DFT results

crystal; symmetry; theory; result
trigonal Bi2Cs3LaO6; P-3m1; r²SCAN+rVV10; "electron DOS effective mass 3.9 m₀; effective density of states in the conduction band at room temperature 1.9e+20 cm^-3; splitting between the lowest and second-lowest conduction bands 0.00 eV; hole eff. mass 2.2 m₀; hole DOS effective mass 5.2 m₀; NV (300 K) 2.9e+20 cm^-3"
Y4Ir3Pd; P4/mmm; r2SCAN; "real relative permittivity (n² − k²) at 633 nm -6.8; imaginary part of the dielectric function at 633 nm 10"